Formula & Symmetry & Case & Method & Remark & Result \\
\hline
SrCu$_3$ & P$\bar{3}$, trigonal & - & r2SCAN meta-GGA & - & ρ 5.23 g/cm³; cohesive energy 3.32 eV per atom; electronic density of states at the Fermi level N(E$_F$) 0.545 per eV per atom \\
BaGeTeO$_6$ & P312, trigonal & - & r2SCAN meta-GGA & - & rigidity modulus 49 GPa; elastic modulus (E) 128 GPa \\
Ti$_4$AlC$_3$ & P6$_3$/mmc, hexagonal & - & r2SCAN meta-GGA & - & formation energy from the elements -0.9 eV per atom \\
KAgMnTe2 & P4/nmm & (001) surface & r2SCAN+rVV10 & - & γ$_{surf}$ 0.2 J/m² \\
GeNbO & Amm2, orthorhombic & - & r2SCAN meta-GGA & the magnetic order is undecided & maximum atomic magnetic moment μ$_{max}$ 0.09 μB; saturation magnetisation μ_0M_s 0.00 T; absolute value of the spin polarization at E$_F$ 2 % \\
phosphorus monoxide & Cmce, orthorhombic & - & r2SCAN+rVV10 & - & formation energy from the elements -1.2 eV per atom \\
Li$_2$Zn$_3$P$_2$H$_2$ & P2$_1$, monoclinic & - & r2SCAN meta-GGA & - & ρ 3.39 g/cm³; energy relative to the most stable decomposition products 42 meV atom⁻¹; cohesive energy 2.51 eV per atom \\
Ti$_2$MoSn & Cmcm, orthorhombic & - & r2SCAN meta-GGA & - & mean atomic volume 17 Å3/atom \\
manganese(III) oxide & R$\bar{3}$, rhombohedral & - & r2SCAN+U & - & rigidity modulus 72 GPa; elastic modulus (E) 190 GPa \\
W$_3$Ru$_3$Cd & Cm, monoclinic & - & r2SCAN meta-GGA & - & mean atomic volume 16 Å3/atom \\
TiW$_2$O$_6$ & P4$_2$/mnm, tetragonal & - & r2SCAN+U+rVV10 & - & theoretical minimum direct energy gap 0.93 eV \\
CoNi5 & F-43m & - & r2SCAN meta-GGA & - & maximum atomic magnetic moment μ$_{max}$ 2.19 μB; saturation magnetisation μ_0M_s 0.93 T; absolute value of the spin polarization at E$_F$ 76 %; energy of the lowest non-ferromagnetic order relative to the ferromagnetic state 39 meV per magnetic atom \\